Simulation summary

Compound  Symmetry  Method  Formation energy [eV atom⁻¹]
ordered AgBiSe0.5S1.5  R-3m  r²SCAN  -0.30
LiMgZr2  R-3  r²SCAN+rVV10  0.17
CuCo3GaSe5  C222  r²SCAN  -0.41
ordered Sr0.5Ca0.5F2  R-3m  r²SCAN  -4.23